Simulation summary

MACE-MPA-0 (machine-learned potential) predicts that BiIn2GaO6 (space group R3, No. 146) has an E_f of -1.6 eV per atom.
PET-OMat-S (machine-learned potential) gives W2Mo (space group Fmmm, No. 69) (+3% uniaxial strain along [100]) a volume of 16 Å³/atom.
WC gives CoFe (space group Pm-3m) a near-Fermi-level density of states (DOS, window half-width ≈ 0.2 eV) of 0.745 states/eV per atom, a mean Fermi velocity ⟨vF⟩ of 3.390 10⁵ m/s, a degree of spin polarisation around EF of -61.99 % and a largest local magnetic moment (spin contribution) of 2.708 Bohr magnetons. Experimentally, it has an ordered moment of 2.9 μB (for Fe, ordered alloy, neutron diffraction and magnetometer).
PBE+U predicts that PrBi2O4I (space group P4/mmm, No. 123) has a largest local magnetic moment (spin contribution) of 1.906 Bohr magnetons.
PBEsol predicts that In2CO (space group P-6m2, No. 187) has a mass density of 6.973 g cm⁻³, a nearest-neighbor distance averaged over all atoms of 2.235 Å, an a of 3.870 Å, a lattice parameter c of 4.730 Å and an average nearest-neighbor distance at the 5-coordinate In site of 2.287 Å.
mBJ gives Cd3S2Se (space group R3, No. 146) a theoretical E_gap of 2.3 eV.
MACE-MPA-0 (machine-learned potential) predicts that orthorhombic zinc silicon nitride (+1.5% uniaxial strain along [100]) has a volume of 11 Å³/atom.
PBEsol predicts that MoAg (space group Cmmm, No. 65) (-1.6% biaxial strain in the (100) plane) has a near-Fermi-level density of states (DOS, window half-width ≈ 0.2 eV) of 0.663 states/eV per atom, a mean Fermi velocity ⟨vF⟩ of 5.962 10⁵ m/s and a mean in-plane stress σ∥ (positive = tensile) of -0.559 GPa.